Calculated properties

Q: What does r2SCAN+U give for rhombohedral cobalt zirconium hexafluoride (R$\bar{3}$m, rhombohedral)?
A: The magnetic moment is 0.00 μB per atom.

Task: estimate the r2SCAN with HSE06 band edges result for magnesium-site aluminum (Al$_{Mg}$) in trigonal barium magnesium tantalum oxide (P$\bar{3}$m1, trigonal) (remark: further charges may be stable).
Answer: unpaired electrons (charge +1) 0.00 and unpaired electrons (charge 0) 1

Task: estimate the r2SCAN result for the orthorhombic Na$_{2}$UTeO$_{7}$(010) surface (Ama2, orthorhombic) (outermost layer half a plane of Na$_{2}$Te$_{2}$, subsurface O and 2 O, from the bulk band edges).
Answer: ionization energy 5.42 eV

Task: estimate the r2SCAN+U result for the (001) surface of BaCaCrF7 (P2/c) (ending in 3 F over Ba).
Answer: moment within spheres of topmost atoms (Cr) 2.36 μB

Task: estimate the r2SCAN result for the tetragonal LaPt$_{2}$ZnSi(001) surface (P4/nmm, tetragonal) (outermost layer Pt, subsurface La).
Answer: work function 4.04 eV

Q: What does HSE06 give for interstitial hydrogen (H$_{i}$) in monoclinic ordered Hf$_{0.5}$Zr$_{0.5}$O$_{2}$ (P2$_{1}$, monoclinic) (remark: further charges may be stable)?
A: The transition level above valence band (+1/-1) is 4.02 eV and the transition level below conduction band (+1/-1) is 1.72 eV.

Task: estimate the r2SCAN+rVV10 result for the trigonal Mn$_{2}$TiS$_{6}$(0001) surface (P$\bar{3}$m1, trigonal) (outermost layer S, subsurface Mn, S and S, from the bulk band edges).
Answer: electron affinity 5.79 eV

Task: estimate the r2SCAN with HSE06 band edges result for oxygen-site nitrogen (N$_{O}$) in monoclinic silver(I) permanganate (P2$_{1}$/c, monoclinic) (Wyckoff position 4e at (0.42, 0.62, 0.84)) (remark: further charges may be stable).
Answer: transition level above valence band (+2/+1) 0.54 eV, transition level below conduction band (+2/+1) 0.90 eV, transition level above valence band (+1/-1) 0.97 eV and transition level below conduction band (+1/-1) 0.46 eV

Q: What does r2SCAN with HSE06 band edges give for magnesium-site lithium (Li$_{Mg}$) in orthorhombic ordered Mg$_{0.75}$Zn$_{0.25}$O (Cmmm, orthorhombic) (site 2a: 0 0 0) (remark: further charges may be stable)?
A: The transition level above valence band (0/-1) is 1.19 eV and the transition level below conduction band (0/-1) is 4.10 eV.

Q: What does r2SCAN+rVV10 with HSE06 band edges give for a missing cadmium atom (V$_{Cd}$) in orthorhombic ordered Mg$_{0.25}$Cd$_{0.75}$Te (Amm2, orthorhombic) (2a site (0, 0, 0.5), most favorable growth conditions for the defect) (remark: further charges may be stable)?
A: The formation energy with Fermi level at valence band top (charge +2) is 1.61 eV, the formation energy with Fermi level at valence band top (charge 0) is 2.05 eV, the formation energy with Fermi level at valence band top (charge -1) is 2.40 eV and the formation energy with Fermi level at valence band top (charge -2) is 3.22 eV.

Q: What does r2SCAN give for the tetragonal AgScCr$_{2}$O$_{8}$(100) surface (I$\bar{4}$m2, tetragonal) (outermost layer O, subsurface O and AgScCr$_{2}$O$_{4}$, from the bulk band edges)?
A: The ionization energy is 6.59 eV.

Q: What does r2SCAN+rVV10 give for the tetragonal Ba$_{2}$GeSb$_{4}$S$_{10}$(101) surface (P4$_{2}$/mbc, tetragonal) (outermost layer half a plane of Ba, subsurface half a plane of S, half a plane of Ba and SbS)?
A: The tensile surface stress averaged over directions is -0.3 N/m.

Q: What does r2SCAN give for a disordered solid solution of ZrHfVSi (Zr content 75%) (P4/nmm, tetragonal)?
A: The volume is 16.2 Å³ per atom.

Q: What does HSE06 give for the triclinic Pd$_{3}$(AsO$_{4}$)$_{2}$(011) surface (P$\bar{1}$, triclinic) (outermost layer Pd, subsurface 2 O, from the bulk band edges)?
A: The electron affinity is 5.01 eV.

Q: What does HSE06 give for copper-site cobalt (Co$_{Cu}$) in orthorhombic copper silver sulfide (Pnma, orthorhombic)?
A: The transition level above valence band (+1/0) is 0.24 eV and the transition level below conduction band (+1/0) is 0.98 eV.

Task: estimate the r2SCAN+rVV10 result for the triclinic Pb$_{2}$(HF$_{2}$)(PF$_{6}$)F$_{2}$(111) surface (P$\bar{1}$, triclinic) (outermost layer 3 F, subsurface PbF, from the bulk band edges).
Answer: ionization energy 8.48 eV